Computed values

r2SCAN+rVV10 predicts that a film of CoSn (10-10) on GeAsSe (001) has a minimum interfacial distance of 2.25 Å and an interface dipole of -0.0769 eV.